Simulation summary

extra In atom at an interstitial site near the amorphous HfO2/amorphous InGaZn4O7 interface, 4.4 Å into the amorphous InGaZn4O7 from interface 1, bonded to 5 O at charge +3; HSE06 hybrid DFT (remark: one site in one model; shallow levels aren't counted; includes a wider rearrangement of the stack; the defect moves or rebonds away from this site); stable charge across the gap of amorphous InGaZn4O7: 3 e
Al replacing Zn near the interface of an amorphous Al2O3 layer on amorphous InGaZn4O7, at a depth of 0.0 Å in amorphous Al2O3 from interface 2, 3-fold coordinated by O; HISS (remark: one site in one model; shallow levels aren't counted); stable charge across the gap of amorphous InGaZn4O7: 1 e